Simulation summary

- Y3Al3Ta2O14 (C2, No. 5): DFT (PBEsol) harmonic mean of the directional hole effective masses 2.295 m_e
- K2ScTlCl6 (R3, No. 146), R3 atomic arrangement with 80% mixed pairs: r2SCAN meta-GGA harmonic mean of the directional hole effective masses 1.723 m_e, energy per atom referenced to the R3-ordered phase with 100% unlike pairs -4.330 meV atom⁻¹
- UBi2O6 (P-3m1), +3% biaxial strain in the (0001) plane: DFT (PBEsol) harmonic mean of the directional hole effective masses 1.697 m_e, strain energy 17.78 meV atom⁻¹, avg. in-plane stress (+ = tension) 6.695 GPa
- C22H32Te4 (P-1, No. 2): r2SCAN+D3(BJ) harmonic mean of the directional hole effective masses 1.119 m_e, isotropic shear modulus μ (Hill approximation) 4.34 GPa, Young's modulus (Voigt–Reuss–Hill average) 11.40 GPa, Poisson's ratio (Voigt–Reuss–Hill average) 0.313
- ZnGaAlS4 (I-4, No. 82), 0.5 GPa: DFT-LDA harmonic mean of the directional hole effective masses 0.463 m_e
- ScHBrI (P3m1): r2SCAN+D3(BJ) harmonic mean of the directional hole effective masses 1.250 m_e
- rock-salt strontia (Fm-3m, No. 225), +3% equibiaxial strain in (110), other strain components zero: DFT (PBEsol) harmonic mean of the directional hole effective masses 0.908 m_e, strain energy 19.84 meV atom⁻¹, avg. in-plane stress (+ = tension) 5.912 GPa
- 21H-carborundum, under biaxial strain of +2% in the (0001) plane: PBEsol+D3(BJ) harmonic mean of the directional hole effective masses 0.577 m_e; vs lab value: SiC (6H, P63mc): hole mass 1 m_e (p-type, Hall measurements)
- In2Ga2Al3P7 (R3m, No. 160): DFT (PBEsol) harmonic mean of the directional hole effective masses 0.293 m_e, median energy of optical transitions 4.341 eV
- BaZrV2O8 (P-3m1, No. 164): AM05 (remark: doubtful) harmonic mean of the directional hole effective masses 2.090 m_e
- C3H7NO2Se (P212121), on the lattice of C3H7NO2S: r2SCAN+D3(BJ)-ATM (remark: doubtful) harmonic mean of the directional hole effective masses 7.108 m_e
- Cs3SF (Pm-3m, No. 221): DFT-LDA (remark: doubtful) harmonic mean of the directional hole effective masses 0.672 m_e
- CsCrTe2 (R3m, No. 160): DFT (PBEsol) (remark: doubtful) harmonic mean of the directional hole effective masses 1.780 m_e
- Si5GeP8 (Cc): DFT-LDA harmonic mean of the directional hole effective masses 1.351 m_e
- Ga4AlP5 (R3m, No. 160), under biaxial strain of +1.6% in the (0001) plane: r2SCAN meta-GGA harmonic mean of the directional hole effective masses 0.263 m_e
- C10H4Br4N2 (Cc, No. 9), 4 GPa: r2SCAN+D3(BJ)-ATM (remark: doubtful) harmonic mean of the directional hole effective masses 5.410 m_e